DFT (r2SCAN) predicts that ScMgZrTi in P4mm has a Mg quadrupolar coupling constant C_Q (absolute value) of 5.93 MHz, a highest-frequency Mg NQR line of 1.78 MHz, a V_zz(Zr) of -1.75 ×10²¹ V/m², a quadrupole asymmetry parameter for zirconium of 0.00, a Zr quadrupolar coupling constant C_Q (absolute value) of 7.45 MHz and a highest-frequency Zr NQR line of 2.23 MHz.
DFT (r2SCAN) predicts that Rb3NaCr2O8 in P-3m1 has a Cr quadrupolar coupling constant C_Q (absolute value) of 4.72 MHz and a highest-frequency Cr NQR line of 2.36 MHz.